Computed values

* ZrCuGe2 in P4/nmm, tetragonal: DFT-r2SCAN intraband plasma frequency 4.53 eV, RMS Fermi velocity 5.73 ×10⁵ m/s, resistivity–mean free path product (ρλ) 14.7 ×10⁻¹⁶ Ω m², ωp,min 3.55 eV, largest intraband plasma frequency 4.95 eV, best-axis ρλ 12.6 ×10⁻¹⁶ Ω m²